crystal & space group & theory & mean Bader basin volume (Y) [Å³] & mean Bader basin volume (Ir) [Å³] & mean Bader basin volume (Pt) [Å³] & mean Bader basin volume (Si) [Å³] \\
\hline
orthorhombic Y$_2$IrPtSi$_4$ & #38 & DFT (r2SCAN) & 15.2 & 26.0 & 25.6 & 15.5 \\